Computed values

DFT (r2SCAN) run on rock-salt ScN, neutral missing Sc atom (v_{Sc}), scandium chemical potential at its upper limit finished: defect formation energy = 8.94 eV
DFT (r2SCAN) run on tetragonal RbCuO [I4/mmm], neutral missing Cu atom (v_{Cu}), copper chemical potential at its upper limit finished: defect formation energy = 1.41 eV
DFT (r2SCAN) run on U3Ni3Sn4 [I-43d], neutral U vacancy, U-rich finished: defect formation energy = 3.04 eV
DFT (r2SCAN) run on orthorhombic Ca2ZnAsP [Cmc21], neutral missing Ca atom (v_{Ca}), under Ca-rich growth conditions, 4a site at x = 0, y = 0.03, z = 0 finished: defect formation energy = 4.21 eV
DFT (r2SCAN) run on Y6Ge3SeS2 [C2/m], neutral S vacancy, S-rich finished: defect formation energy = 5.17 eV
r2SCAN+rVV10 run on cubic InAl3Sb4 [P-43m], neutral missing In atom (v_{In}), indium chemical potential at its upper limit finished: defect formation energy = 3.02 eV
DFT (r2SCAN) run on rhombohedral Sc2GaN [R-3m], neutral missing N atom (v_{N}), nitrogen chemical potential at its upper limit finished: defect formation energy = 4.83 eV
r2SCAN+rVV10 run on cubic In4SnS4 [Pa-3], neutral missing S atom (v_{S}), S-rich chemical potential, lattice site 8c, frac. coords. [0.42, 0.42, 0.42] finished: defect formation energy = 2.12 eV